First-principles data

According to HSE06 hybrid DFT, the (10-11) surface of Mn3Ge (P63/mmc) (6.0 Å film) (remark: doubtful) has a work function Φ of 3.9 eV. At the HSE06 hybrid DFT level, the (112̄0) facet of Pd3 Pt1 (P6̄m2) (5.5 Å film) shows a work function Φ of 5.3 eV. According to DFT (PBEsol), Al4 As3 Cd1 Sb1 Se1 (Pm) has a strong-absorption edge at α = 10 × 10⁴ cm⁻¹ of 2.352 eV, a reflectance at 589 nm of 34.68 %, an index of refraction at 589 nm of 3.847, an imaginary part of the refractive index at 589 nm of 0.258, an index of refraction at 193 nm of 1.147 and an imaginary part of the refractive index at 193 nm of 2.365. According to DFT (PBEsol), C27 La1 Nb26 (Fm3̄m) has an average DOS within approximately ±0.4 eV of the Fermi level of 0.371 states/eV per atom. According to r2SCAN meta-GGA, Co1 Mo5 Ta6 (Immm) has a formation energy of -0.2 eV per atom. At the r2SCAN meta-GGA level, neutral interstitial hydrogen (Hᵢ) in Ru1 Sn2 Zr6 (P6̄2m) (27-atom cell) shows an average DOS within approximately ±0.4 eV of the Fermi level of 0.885 states/eV per atom. At the r2SCAN+SOC level, Ti3AuH3 (Pm-3n) shows an average DOS within approximately ±0.4 eV of the Fermi level of 0.466 states/eV per atom. At the BEEF-vdW level, the (112̄0) facet of Co1 Cu1 Ni2 (R3̄m) (4.9 Å film) shows an average DOS within approximately ±0.2 eV of the Fermi level of 1.140 states/eV per atom, a spin polarization around the Fermi energy of -70.39 % and a maximum atom-resolved spin moment of 1.915 μB.